Calculated properties

According to r²SCAN-D4//rev-vdW-DF2, solid In(C8H18PS2)3 (C8H18PS2 has SMILES CC(C)CP(=S)([S-])CC(C)C) (molecular crystal in the R-3 structure, primitive cell of 2 formula units) (remark: the same calculation in rev-vdW-DF2 missed its lab check on differences between like compounds; melting and decomposition are ignored; this method overstates metal-organics' vapor pressures, on average over tenfold) has a log10 of the vapor pressure in Pa (25 °C) of -10.9, a log10 of the vapor pressure in Pa (275 °C) of 3.1, a log10 of the vapor pressure in Pa (325 °C) of 4.4, a log10 of the vapor pressure in Pa (375 °C) of 5.6 and a sublimation temperature at a vapor pressure of 1 Torr of 519 K. At the r²SCAN+rVV10//rev-vdW-DF2 level, solid Cu2(C7H12N3)2 (C7H12N3 has SMILES C1CN=C2[N-]CCCN2C1) (molecular crystal in the P21/c structure, primitive cell of 2 formula units) (remark: the same calculation in rev-vdW-DF2 missed its lab check on differences between like compounds; melting and decomposition are ignored) shows a log10 of the vapor pressure in Pa (300 °C) of 0.4. According to rev-vdW-DF2, solid Pd(C11H5F6N2)(acac) (C11H5F6N2 has SMILES FC(F)(F)c1cc(C(F)(F)F)c(-c2ccccn2)[n-]1) (molecular crystal in the P-1 structure, primitive cell of 2 formula units) (remark: this method missed its lab check on differences between like compounds; melting and decomposition are ignored; this method overstates metal-organics' vapor pressures, on average over tenfold; this functional's sublimation energies depend on the pseudopotentials) has a log10 of the vapor pressure in Pa (25 °C) of -7.6, a log10 of the vapor pressure in Pa (150 °C) of -0.1, a log10 of the vapor pressure in Pa (200 °C) of 1.8, a log10 of the vapor pressure in Pa (250 °C) of 3.2 and a sublimation temperature at a vapor pressure of 1 Torr of 485 K. At the r²SCAN-D4//rev-vdW-DF2 level, solid Al2(C11H23NO3)2(Me)2 (C11H23NO3 has SMILES COCCN(CC(C)(C)[O-])CC(C)(C)[O-]) (molecular solid, P-1, 1 f.u. per primitive cell) (remark: the same calculation in rev-vdW-DF2 missed its lab check on differences between like compounds; melting and decomposition are ignored; this method overstates metal-organics' vapor pressures, on average over tenfold) shows a log10 of the vapor pressure in Pa (25 °C) of -8.4, a log10 of the vapor pressure in Pa (200 °C) of 2.3, a log10 of the vapor pressure in Pa (250 °C) of 4.0, a log10 of the vapor pressure in Pa (300 °C) of 5.5 and a sublimation temperature at a vapor pressure of 1 Torr of 468 K. According to r²SCAN-D4//rev-vdW-DF2, solid Sr(C14H23)2(thf) (C14H23 has SMILES CC(C)c1cc(C(C)C)c(C(C)C)[cH-]1) (molecular crystal in the C2/c structure, primitive cell of 2 formula units) (remark: the same calculation in rev-vdW-DF2 missed its lab check on differences between like compounds; melting and decomposition are ignored; this method overstates metal-organics' vapor pressures, on average over tenfold) has a log10 of the vapor pressure in Pa (25 °C) of -7.0, a log10 of the vapor pressure in Pa (200 °C) of 2.9, a log10 of the vapor pressure in Pa (250 °C) of 4.5, a log10 of the vapor pressure in Pa (300 °C) of 5.8 and a sublimation temperature at a vapor pressure of 1 Torr of 452 K. According to rev-vdW-DF2, solid Cu(S2CNMe2)2 (molecular crystal, space group C2/c, 4 formula units per primitive cell) (remark: this method missed its lab check on differences between like compounds; melting and decomposition are ignored; this method overstates metal-organics' vapor pressures, on average over tenfold; a very soft mode may overstate the entropy and pressure; this functional's sublimation energies depend on the pseudopotentials) has a log10 of the vapor pressure in Pa (175 °C) of 0.3. According to rev-vdW-DF2, solid Y2(OtBu)2(C5H5)4 (molecular crystal, space group P21/c, 2 formula units per primitive cell, hypothetical packing copied from the Er analogue) (remark: this method missed its lab check on differences between like compounds; melting and decomposition are ignored; this method overstates metal-organics' vapor pressures, on average over tenfold; a very soft mode may overstate the entropy and pressure; this functional's sublimation energies depend on the pseudopotentials) has a log10 of the vapor pressure in Pa (25 °C) of -11.0, a log10 of the vapor pressure in Pa (200 °C) of 0.1, a log10 of the vapor pressure in Pa (250 °C) of 1.9, a log10 of the vapor pressure in Pa (300 °C) of 3.3 and a sublimation temperature at a vapor pressure of 1 Torr of 532 K. At the r²SCAN+rVV10//rev-vdW-DF2 level, solid Cu2(C10H19N2)2 (C10H19N2 has SMILES CC(C)(C)N=C1CCC(C)(C)[N-]1) (molecular crystal in the P21/c structure, primitive cell of 2 formula units) (remark: the same calculation in rev-vdW-DF2 missed its lab check on differences between like compounds; melting and decomposition are ignored) shows a log10 of the vapor pressure in Pa (200 °C) of -0.1.